Formula & Space group & System & Theory & Density of states within about 0.4 eV of the Fermi energy [states/eV per atom] & Spin polarisation of the electronic states near the Fermi level [%] & Maximum local spin moment [μ_B] \\
\hline
SnV$_{2}$HfS$_{8}$ & #10 & spins ferromagnetic & rVV10 & 0.534 & 67.83 & 1.093 \\